Calculations on cobalt (Co) in P6₃/mmc, #194 (uniaxial tension along [0001] superimposed on a constant hydrostatic pressure of 4 GPa, other stress components relaxed, stress and strain relative to the hydrostatic state) with DFT (PBEsol) (remark: not checked against measurements; approximate; only a few wavevectors were tested) yield a soft-phonon-limited theoretical strength (true stress) of 33.0 GPa and a tensile engineering strain at first instability of 10.8 %.
Calculations on cadmium telluride (CdTe) in F-43m, #216 (stretched equally in all directions within (110), thickness unconstrained) with r2SCAN meta-GGA (remark: not checked against measurements; approximate; only a few wavevectors were tested) yield a soft-phonon-limited theoretical strength (true stress) of 6.01 GPa and a critical biaxial engineering strain ε_c for the first instability of 11.8 %.
With r2SCAN meta-GGA, we obtain for niobium metal (Nb) in Im-3m, #229 (shear plane (110), shear direction [001], remaining stresses zero) (remark: not checked against measurements; approximate; only a few wavevectors were tested) a soft-phonon-limited theoretical strength (true stress) of 15.0 GPa and an engineering shear strain at which the crystal first becomes unstable of 33.4 %.
With r2SCAN meta-GGA, we obtain for Be1 Cu1 in Pm-3m, #221 (tensile axis ∥ [111], all other σ_ij = 0) (remark: not checked against measurements; approximate; only a few wavevectors were tested) a soft-phonon-limited theoretical strength (true stress) of 22.5 GPa and a tensile engineering strain at first instability of 11.2 %.